First-principles data

Q: What does optB86b-vdW give for Zn5Sr (space group P6/mmm)?
A: The formation energy is -0.18 eV per atom.

Task: estimate the GGA-PBEsol result for AlInCdSe3Te (space group P1) ([100] axis strained uniaxially by +2.4%).
Answer: energy relative to the unstrained cell 1.386 meV/atom and uniaxial stress, positive in tension 0.676 GPa

Q: What does r²SCAN give for AlIn5Sb4As2 (space group P3m1)?
A: The volume is 32.0 Å³ per atom.

Task: estimate the DFT-LDA result for inverse Heusler CoFe2Si (+0.75% isotropic strain within the (001) plane).
Answer: volume 10.3 Å³ per atom

Task: estimate the vdW-DF3-opt1 result for In2ZnLaAl (space group I4mm).
Answer: density of states within about 0.2 eV of the Fermi level 0.285 states/eV per atom

Task: estimate the r²SCAN+rVV10 result for GeO (germanous oxide) (space group Imm2) (at p = 1 GPa) (remark: doubtful).
Answer: change in volume -7.768 %

Q: What does r²SCAN+D3(BJ) give for VSeBr (space group P21/m)?
A: The net magnetic moment is 0.67 μB per atom.

Task: estimate the PET-OMAD-S (machine-learned potential) result for ordered MgSbS2Br0.5Cl0.5 (space group Cm).
Answer: transverse speed of sound in a polycrystal 2.413 km/s and elastic Debye temperature 283.1 K

Task: estimate the vdW-DF3-opt2 result for CaCs2GeCl6 (space group Fm-3m).
Answer: calculated smallest direct gap 3.763 eV

Q: What does PET-OMAD-S (machine-learned potential) give for Al3Ga4N7 (space group R3m)?
A: The formation energy is -0.97 eV per atom.

Task: estimate the r²SCAN result for TaHfO4 (space group I41md).
Answer: density 9.625 g/cm³, mean distance to the nearest neighbour 2.037 Å, lattice constant a 6.835 Å, lattice constant c 6.255 Å and mean distance from the Ta site to its 6 nearest neighbours 2.034 Å

Task: estimate the GGA-PBEsol result for Li4Br2IClF4 (space group Amm2) (remark: doubtful).
Answer: mean electronic relative permittivity 3.096 and long-wavelength refractive index (mean over directions) 1.760

Task: estimate the PET-OMAD-S (machine-learned potential) result for AlIn2Sb3 (space group I-4m2).
Answer: volume 32.6 Å³ per atom

Q: What does optB88-vdW give for ordered Sr2BO3Br0.5Cl0.5 (space group P3m1) (remark: doubtful: it includes the strain energy of another functional's geometry)?
A: The formation energy is -3.07 eV per atom.

Task: estimate the r²SCAN result for Hg2ZnSSe2 (space group Cmc21).
Answer: lowest optical phonon at the zone centre (negative if imaginary) 22.94 cm⁻¹, mean lattice thermal conductivity at 300 K 0.741 W/(m K) and mean lattice thermal conductivity at 300 K with a single isotope of each element 0.744 W/(m K)

Task: estimate the OFR2 result for SrLiNaSiO4 (space group I-4).
Answer: calculated band gap 4.75 eV

Q: What does PET-OMat-S (machine-learned potential) give for TiSi3O8 (space group P2/m)?
A: The mean lattice thermal conductivity at 300 K is 22.30 W/(m K) and the mean lattice thermal conductivity at 300 K with a single isotope of each element is 22.50 W/(m K).

Task: estimate the optB86b-vdW result for ZnPtHfMg (space group F-43m).
Answer: elastic constant C44 76.24 GPa, Poisson's ratio (Hill average) 0.337, longitudinal speed of sound in a polycrystal 4.132 km/s, transverse speed of sound in a polycrystal 2.047 km/s and elastic Debye temperature 266.8 K

Task: estimate the r²SCAN+SOC result for Pd10MgZn (space group C2/m).
Answer: calculated band gap 0.00 eV

Task: estimate the HSE result for ordered AlP0.75As0.25 (space group R3m) (at p = 4 GPa).
Answer: calculated band gap 1.92 eV

Task: estimate the HSE result for α-elemental boron (-2.4% isotropic strain within the (0001) plane).
Answer: calculated band gap 1.63 eV
Measurements on unstrained B (phase not stated) find a band gap of 1.55 eV (298 K).

Q: What does r²SCAN give for AlIn2P3 (space group P-3m1) (-2% isotropic strain within the (0001) plane)?
A: The volume is 18.7 Å³ per atom.

Q: What does GGA-PBEsol give for Si2CGe (space group P63mc)?
A: The density of states within about 0.2 eV of the Fermi level is 0.210 states/eV per atom.

Task: estimate the GGA-PBEsol result for BiSnHgP (space group I212121) (in the HgSnBiAs lattice) (remark: without LO-TO splitting).
Answer: highest zone-center phonon frequency 262 cm⁻¹